First-principles data

| Compound | System | Theory | Remark | Result |
|---|---|---|---|---|
| β-Si3N4 (0001) facet functionalized with NH2 at 6.0/nm² and NH at 6.0/nm² | V atom (in Cl2OV; bonded to O and 2 Cl, and to N of the surface) of the adsorbed product of the step N-H* + VOCl3 → N-VOCl2* + HCl, surface coverage 0.67 nm⁻² | PBEsol ΔSCF on r²SCAN+rVV10 geometries | not checked against measurements; the product may have lower forms; less sure, as electrons probably drifted into a level that the hole pulls down; less sure for a transition metal in a compound | shift in vanadium 2p3/2 binding energy from that of vanadium bonded to O and 3 Cl in VOCl3 vapour -4.18 eV |
| Rh_i in amorphous AlN | q = -1, average of the lowest-energy sites of the cells | DFT (r2SCAN) | this method missed its lab check; a learned potential made the glass | shortest Rh–X distance (X = any atom) 2.13 angstrom |
| bare, unpassivated (110) GaAs | O atom (bonded to O, and to 2 Ga of the surface) of intact adsorbed O3, surface coverage 0.74 nm⁻² | HSE06 ΔSCF on r²SCAN+rVV10 geometries | its lab check passed, but had no case like this; at best metastable, as a reacted form is lower; a bond of the surface opens; less sure, as electrons probably drifted into a level that the hole pulls down | O 1s core ionization energy (relative to the vacuum level of the surface with no adsorbate, calibrated using one experimental peak) 536.83 eV |
| 5-layer MoS2 with AbA BcB CaC AcA CaC stacking | anion positions in capital letters, lowest atomic plane first | rev-vdW-DF2 | not checked against measurements; this method probably binds layers somewhat too strongly | interlayer binding energy per unit area per interface 22.72 meV/Å^2 |